Computed values

When TaBr3 (tantalum tribromide) (P-62m, #189) is calculated with r2SCAN+rVV10, the volume is 28.7 Å³ per atom.
When barium arsenide (Ba4As3) (I-43d, #220) is calculated with HSEsol, the volume is 33.9 Å³ per atom.
When BaRh3Pb2 intermetallic (Pmmn, #59) is calculated with r2SCAN, the magnetization M is 0.00 μB/atom.
We ran PBE on yttrium manganese boride (YMn2B2) (I4/mmm, #139) and found that its largest atom-resolved magnetic moment is 1.43 μ_B, its μ0M is 0.00 T, its absolute DOS spin polarization at EF is 0.0 % and its ferromagnetic stabilization energy relative to the lowest competing magnetic order is -12 meV per magnetic atom.
We ran r2SCAN on lead platinum oxide (PbPt2O6) (C2/c, #15) and found that its volume is 13.6 Å³ per atom.
When Sr2CrTcO6 (P4/mmm) is calculated with r2SCAN, the mass density is 5.93 g/cm3, the energy relative to competing phases is 18 meV per atom, the cohesive energy is 5.61 eV/atom and the D(EF) is 0.47 per eV per atom.
When Rb2Zn3SiP4 (C222, #21) is calculated with LAK, the volume is 23.1 Å³ per atom.
When Ag3BS3 (R3c) is calculated with r2SCAN, the volume is 19.8 Å³ per atom.